Within RPBE//rev-vdW-DF2, the reaction Ru(tmm)(CO)3* + O* → Ru(tmm)(CO)2* + CO2* on Ru(10-15) precovered with 8.9 O per nm² (1.69 nm² cell, tmm: trimethylenemethane) (remark: the layer rearranges into a higher form than its reference, and a lower one may exist; an adsorbed state may be short-lived; the layer rearranges into a lower form than its reference; the layer has a lower arrangement that the search missed; the barrier may be far too high, as the path may not begin at the reactant's lowest pose; the search may have missed a lower arrangement of the layer; the barrier may be too low, as DFT didn't follow the whole path; DFT didn't follow the whole path) is found to have an activation barrier from the separately adsorbed reactants of 1.76 eV.

breakdown of (CH3)3CNH already adsorbed on Hf/N-terminated HfN(100) into CH3C(CH3)NH* and CH3* was studied in rev-vdW-DF2 (remark: not checked against measurements), where its reaction energy (each species adsorbed separately) equals 0.05 eV.

Within r2SCAN+rVV10 on r2SCAN geometries, an added Ga atom in a-Ta2O5 (q = +3 e, Fermi level in mid-gap, arithmetic mean over the global-minimum sites of the cells) (remark: not checked against measurements; a learned potential made the glass) is found to have a solution energy (against bulk Ga) of -2.57 eV and a solution energy (against a free Ga atom) of -5.60 eV.

Within DD-PBE0 on HSE06 geometries, a Li_Ga-Ti_Ga pair in monoclinic Ga2O3 (charge 0, spin 1/2, on the Ga site with 4 O at a mean 1.84 Å and the Ga site with 6 O at a mean 2.00 Å, about C1 symmetry, nucleus: Ga with 4 O at 1.83 to 1.86 Å, 3.31 Å from the atom with the most spin) (remark: the sign means little, as η is near 1) is found to have a quadrupole coupling eQVzz/h of ⁶⁹Ga of 16.2 MHz.

F diffusion along the Σ5 (310)[001] symmetric tilt grain boundary in fcc Rh was studied in RPBE (remark: the same calculation in r2SCAN missed its lab check), where its migration barrier of the pair of substitutional F and a vacancy on Rh sites (along [001]) equals 0.93 eV, its migration barrier of the pair of substitutional F and a vacancy on Rh sites (along [1-30]) equals 1.14 eV, its migration barrier of the interstitial F (along [001]) equals 1.40 eV and its migration barrier of the interstitial F (along [1-30]) equals 0.93 eV.

An Al_Si-B_Si pair in HfO4Si [I41/amd, No. 141] (charge -1, spin 1/2, about Cs symmetry, nucleus: Al with 4 O at 1.72 to 1.73 Å, part of the defect, 3.2 Å from the atom with the most spin) was studied in DD-PBE0 on HSE06 geometries (remark: the isotropic part lacks core polarization), where its isotropic ²⁷Al hyperfine coupling a equals -1.25 MHz and its axial ²⁷Al hyperfine coupling b (A∥ = a + 2b) equals 0.49 MHz.

the first intermediate in the aqueous cleavage of the Si-N bond of Si(OH)F2-NHSiH3 (a cluster model of silicon nitride) by two HF (3 further explicit waters, etchant at 1 mol/L, its parts already together, associative path; at this point: adduct) was studied in ωB97M-V/SMD//B3LYP-D4, where its Si-N Wiberg bond order (bond to the leaving group) equals 0.67, its intrinsic atomic orbital charge on the central Si equals 1.98 e and its intrinsic atomic orbital charge on the leaving N equals -1.14 e.

Within HSE06-D3(BJ)//r2SCAN+rVV10, the etch step CF4(g) → CF2 (on 1 N) + 2 F (each on 1 Al), with the surface's Al-N formed, and Al-N parted (CF4 breaking its C-F bond) on bare AlN(10-10) (0.93 nm² cell) (remark: crowded by its periodic images) is found to have a theoretical gap of the thin slab with its surface states (before the step) of 3.89 eV, a highest occupied level of the slab (before the step, relative to vacuum) of -6.34 eV, a lowest unoccupied level of the slab (before the step, relative to vacuum) of -2.45 eV, a theoretical gap of the thin slab with its surface states (at the transition state) of 0.64 eV and a theoretical gap of the thin slab with its surface states (with the products adsorbed) of 3.99 eV.

the reaction 29/2 ZrSi2(s) + Zr(CH3O)(MeCp)2(CH3)(g) → 1/2 ZrO2(s) + 15 ZrSi(s) + 14 SiC(s) + 10 H2(g) was studied in RPBE//rev-vdW-DF2 (remark: this method missed its lab check, putting depositions too far uphill), where its electronic reaction energy equals -3.07 eV, its reaction free energy with each gas at 1 bar (200 °C) equals -8.85 eV, its reaction free energy with each gas at 1 bar (300 °C) equals -9.62 eV and its reaction free energy with each gas at 1 bar (400 °C) equals -10.38 eV.

An In atom (with a share of the trapped electrons; neighbours O at 2.19, 2.21, 2.24 and 2.36 Å; H at 2.32 Å; nearest metal In at 2.88 Å; 2.06 Å from the defect) at an O vacancy holding one H (charge -1; as H on metal; the missing O was bonded to 2 In and 1 Zn; nearest metals Zn at 1.9 Å, In at 2.1 Å, In at 2.2 Å, Zn at 2.6 Å and Zn at 2.9 Å) in amorphous In-Zn oxide (In:Zn = 1:3) was studied in r2SCAN meta-GGA (remark: not checked against measurements; a learned potential made the glass; it may ionize in a larger cell; metals trap two of the electrons, and in HSE06 such forms are almost never as stable as charge +1; without the cell's charged background, about 0.2 eV higher per unit of positive charge; with the core hole its sign may differ), where its initial-state In 1s binding-energy shift (relative to its element's mean in the defect-free film) equals 0.33 eV and its initial-state In 1s binding-energy shift (relative to the same atom without the defect) equals 0.48 eV.

oxygen interstitial close to the amorphous ZrO2/amorphous Al2O3 interface (4.3 Å into the amorphous ZrO2 from interface 1, bonded to 1 O + 2 Zr at charge +2, bonded to 3 Zr at charge -2, Fermi level at the VBM of amorphous ZrO2, against O2 molecules) was studied in r2SCAN meta-GGA (remark: one site in one model; not checked against measurements), where its formation energy (charge 0) equals 0.43 eV and its formation energy (charge -1) equals 2.02 eV.

an O vacancy in amorphous In-Ga-Zn oxide (In:Ga:Zn = 1:2:1) (171-atom sample no. 8) was studied in r2SCAN + transition-state theory (remark: a learned potential made the glass; not checked against measurements; corrected for the glass's own relaxation), where its log10 of the defect's diffusivity in cm²/s (charge +2, at 100 °C) equals -20.8, its log10 of the defect's diffusivity in cm²/s (charge +2, at 200 °C) equals -16.7, its log10 of the defect's diffusivity in cm²/s (charge +2, at 300 °C) equals -14.0 and its log10 of the defect's diffusivity in cm²/s (charge +2, at 400 °C) equals -12.1.

Within r2SCAN meta-GGA, a F_C-V_C pair in 4H-CSi (kk configuration on C sites, total magnetic moment 0 μ_B for q = +3 and 1 μ_B for q = +2, metastable configuration for q = +3) (remark: such values missed their lab check) is found to have an emission width at 0 K (electron capture at charge +3) of 0.40 eV.

Within G0W0@ωB97X-D3(BJ)//ωB97X-D3(BJ), gaseous Si(nBu)Cl3 (name: butyltrichlorosilane) is found to have a binding energy of occupied level 13 (counted from the highest, with levels of like energy grouped) of 16.6 eV, a binding energy of occupied level 14 (counted from the highest, with levels of like energy grouped) of 17.5 eV and a binding energy of occupied level 15 (counted from the highest, with levels of like energy grouped) of 19.8 eV.

Si on B's site next to Si on B's site in BN [F-43m] (charge +1, spin 1/2, about C2v symmetry, nucleus: N with 2 B at 1.52 Å and 2 Si at 1.71 Å, 1.71 Å from the atom with the most spin) was studied in HSE06 hybrid DFT, where its net p spin on the atom (in its PAW sphere) equals 0.046 electrons.

Within ωB97X-D3(BJ), the gas-phase ligand exchange Rh(CH2CHCH2)(CO)2 + SiCl(CH3)3 → RhCl(CO)2 + Si(CH2CHCH2)(CH3)3 is found to have a Rh-C distance (reacting bond in the first reactant) of 2.17 Å, a Rh-C Mayer bond order (reacting bond in the first reactant) of 1.51, a Hirshfeld charge on the Rh in the first reactant of 0.16 e, a Si-Cl distance (reacting bond in the second reactant) of 2.08 Å, a Si-Cl Mayer bond order (reacting bond in the second reactant) of 1.09 and a Hirshfeld charge on the Si in the second reactant of 0.39 e.

gaseous Re(C13H19)(CO)2 (C13H19 has SMILES C=CCCc1c(C)c(C)c(C)[c-]1C) (from the crystal with space group P21/c, 4 formula units per primitive cell) was studied in rev-vdW-DF2, where its dipole moment equals 5.72 D and its mean Re-C bond length equals 2.198 Å.

a B1-MgO/B1-ZnO (110) superlattice (P4/mmm phase, 1/1 cation-layer periodicity, no external stress) was studied in DD-PBE0 on r2SCAN+rVV10 geometries (remark: not checked against measurements), where its theoretical band gap equals 4.14 eV.

Within HISS, interstitial Ge near the interface of HfO2/SiO2 on Si0.75Ge0.25(001) strained to Si (0.9 Å into the Si0.75Ge0.25 from interface 4, the lower (001) face of Si0.75Ge0.25 against SiO2, bonded to 3 O at charge +2, bonded to 2 Si at charge -1) (remark: one site in one model; shallow levels aren't counted) is found to have a stable charge with the Fermi level at the VBM of Si0.75Ge0.25 of 1 e and a stable charge with the Fermi level at the CBM of Si0.75Ge0.25 of 0.00 e.

I trapped at a vacancy of Ta in TaN [P-62m] (the lowest of the inequivalent Ta sites, I next to 3 N and 1 Ta) was studied in r2SCAN meta-GGA, where its Bader charge of I equals 0.30 e and its Bader volume of I equals 20.3 Å³.

Within binary-encounter-Bethe (BEB) theory on G0W0 levels//ωB97X-D3(BJ), gaseous GaH3(CO) (name: carbonyltrihydridogallium) (remark: not checked against measurements) is found to have an electron-impact ionization rate coefficient (Maxwellian electrons, kT = 2 eV) of 1.6e-16 m³/s, an electron-impact ionization rate coefficient (Maxwellian electrons, kT = 3 eV) of 1.4e-15 m³/s, an electron-impact ionization rate coefficient (Maxwellian electrons, kT = 5 eV) of 9.2e-15 m³/s and an electron-impact ionization rate coefficient (Maxwellian electrons, kT = 10 eV) of 4.9e-14 m³/s.

An O atom (bonded to 3 In; 3.09 Å from the defect) at an O vacancy holding two H (charge 0; as two H on metals; the missing O was bonded to 2 In, 1 Ga and 1 Zn; nearest metals In at 2.0 Å, In at 2.2 Å, Ga at 2.3 Å, Zn at 2.8 Å and Ga at 3.3 Å) in amorphous In-Ga-Zn oxide (In:Ga:Zn = 3:1:2) was studied in LAK on r2SCAN geometries (remark: such values missed their lab check; a learned potential made the glass; includes a lasting rearrangement of the glass), where its quadrupole coupling C_Q of ¹⁷O equals 3.83 MHz.

Within r2SCAN on HSE06 geometries, an Al_Hf-S_O pair in monoclinic HfO2 (charge 0, spin 1/2, on the O site with 3 Hf at a mean 2.08 Å, about C1 symmetry, nucleus: Hf with 6 O at 2.04 to 2.24 Å and 1 S at 2.71 Å, 2.71 Å from the atom with the most spin) (remark: this charge is never the stable one) is found to have a net spin on the atom (in its Voronoi cell) of 0.058 electrons.

Within DFT (PBEsol), Ag substituting for Al at the Σ5 (310)[001] symmetric tilt grain boundary in RhAl with the CsCl structure (solute concentration at the boundary of 1 atom/0.84 nm²) (remark: not checked against measurements) is found to have a segregation energy from a substitutional site in bulk RhAl (negative if bound) (most stable site) of -0.53 eV.